DFT results

formula  system  theory  remark  result
a-HfO2 slab with 6.7 surface OH per nm²  reaction O-H* + HfCl4 → O-HfCl3* + HCl at a full inhibitor layer of octylphosphonic acid (bound by OctPO3H2 + OH* → PC8H17O3* + H* + H2O; 5.0 per nm²), 1.19 nm² supercell, gas pressure 10 Pa  transition-state theory on rev-vdW-DF2//r²SCAN+rVV10  not checked against measurements; a surface atom is drawn up, over an unknown barrier; from a constrained structure, not a true saddle; one patch of a glass that a learned potential made; the reference layer relaxed to a lower form; with estimated vibrations  log10 of the forward rate constant from the adsorbed state (s⁻¹) at 250 °C -42.2
amorphous RuO2 film on Ru(0001) bearing 3.8 OH/nm² (model of the native oxide on Ru)  reaction O-H* + HfCl4 → O-HfCl3* + HCl at a full inhibitor layer of (dimethylamino)trimethylsilane (bound by SiMe3(NMe2) + H* → SiC3H9* + C2H7N; 2.5 per nm²), 1.57 nm² supercell, gas pressure 10 Pa  transition-state theory on optB88-vdW//r²SCAN+rVV10  not checked against measurements; from a constrained structure, not a true saddle; its electronic state is in doubt; one patch of a glass that a learned potential made; other bonds change too; the inhibitors move aside, over an unknown barrier; the top may be a constrained point on the way into the layer; with estimated vibrations  log10 of the forward rate constant from the adsorbed state (s⁻¹) at 250 °C 1.1
W(110) (clean surface)  reaction HfCp(NMe2)3 → C11H22HfN3* + H* (by C-H scission; HfCp(NMe2)3 = (cyclopentadienyl)tris(dimethylamido)hafnium) at a full inhibitor layer of butyl(dimethylamino)dimethylsilane (bound by SiMe2(nBu)(NMe2) → SiC8H20N* + ½ H2; 2.0 per nm²), less one molecule per cell,, 1.48 nm² supercell, gas pressure 10 Pa  transition-state theory on optB88-vdW//r²SCAN+rVV10  not checked against measurements; from a constrained structure, not a true saddle; the top may be a constrained point on the way into the layer; with estimated vibrations  log10 of the forward rate constant from the adsorbed state (s⁻¹) at 250 °C 6.6; log10 of the back-reaction rate constant in s⁻¹ at 250 °C 2.8
clean (100) surface of TiN  reaction [C4H9S]* + MoO2Br2 → Br* + [C4H9S]MoO2Br* at a full inhibitor layer of butanethiol (bound by BuSH → C4H9S* + ½ H2; 5.6 per nm²), less one molecule per cell,, 1.78 nm² supercell, gas pressure 10 Pa  transition-state theory on optB88-vdW//r²SCAN+rVV10  not checked against measurements; a higher saddle may lie on the way; from a constrained structure, not a true saddle; its electronic state is in doubt; the reference layer relaxed to a lower form; the top is only an upper limit; the top may be a constrained point on the way into the layer; the top of the way in, as none of the reaction's own was located; with estimated vibrations  log10 of the forward rate constant from the adsorbed state (s⁻¹) at 400 °C 6.4; log10 of the site-normalized forward reaction rate in s⁻¹ at 400 °C, treating the reaction as irreversible -3.3
Si(100)-(2×1), with one NH2 and one H on each dimer, and every NH2 on the same side of the row  reaction [C4H9S]* + Hf(NMe2)4 → NMe2* + [C4H9S]Hf(NMe2)3 (Hf(NMe2)4 = tetrakis(dimethylamido)hafnium) at a full inhibitor layer of butanethiol (bound by BuSH + NH2* → C4H9S* + NH3; 3.4 per nm²), less one molecule per cell,, 1.18 nm² cell, gas at 10 Pa  transition-state theory on optB88-vdW//r²SCAN+rVV10  not checked against measurements; from a constrained structure, not a true saddle; with estimated vibrations  log10 of the forward rate constant from the adsorbed state (s⁻¹) at 250 °C -1.4
amorphous MoO3 with 4.1 OH per nm² (a model of molybdenum's native oxide)  reaction O-H* + Ru(cymene)(chd) → O-Ru(cymene)(chd·H)* (Ru(cymene)(chd) = (1,3-cyclohexadiene)(p-cymene)ruthenium), 1.46 nm² cell, gas at 10 Pa  transition-state theory on HSE06-D3(BJ)//r²SCAN+rVV10  r2SCAN+rVV10 missed its lab check on sticking probabilities; a lower path may exist; an upper limit; from a constrained structure, not a true saddle; one patch of a glass that a learned potential made; with estimated vibrations  log10 of the forward rate constant from the adsorbed state (s⁻¹) at 250 °C -2.7
Ge(100)-(2×1), with one H on each dimer atom  reaction Ge-H* + Hf(NMe2)4 → Ge-NMe2* + HfH(NMe2)3 (Hf(NMe2)4 = tetrakis(dimethylamido)hafnium), 1.28 nm² cell, gas at 10 Pa  transition-state theory on HSE06-D3(BJ)//r²SCAN+rVV10  r2SCAN+rVV10 missed its lab check on sticking probabilities; a lower path may exist; with estimated vibrations  log10 of the forward rate constant from the adsorbed state (s⁻¹) at 250 °C 2.8
a-SiO2 slab with 4.1 surface OH per nm²  reaction Ru(tmm)(CO)3 → Ru(tmm)(CO)2* + CO (Ru(tmm)(CO)3 = tricarbonyl(trimethylenemethane)ruthenium) at a full inhibitor layer of octylphosphonic acid (bound by OctPO3H2 + OH* → PC8H18O3* + H2O; 4.1 per nm²), less one molecule per cell,, 1.45 nm² supercell, gas pressure 10 Pa  transition-state theory on HSE06-D3(BJ)//r²SCAN+rVV10  not checked against measurements; a higher saddle may lie on the way; from a constrained structure, not a true saddle; one patch of a glass that a learned potential made; the reference layer relaxed to a lower form; the slab has a lower form; with estimated vibrations  log10 of the forward rate constant from the adsorbed state (s⁻¹) at 250 °C -11.7